DFT results

With HSE06, we obtain for Ir₃MnO₈ (R-3m) (+1% [11-20] uniaxial strain) (remark: doubtful: the run may have ended in a false, metastable or unconverged electronic or spin state) a calculated Eg of 0.00 eV.
With r2SCAN, we obtain for CrMoW₂N₄ (P-6) (remark: doubtful) a ρ of 12.26 g/cm^3, a mean NN distance of 2.126 angstrom, a lattice constant a of 4.872 angstrom and a lattice parameter c of 11.30 angstrom.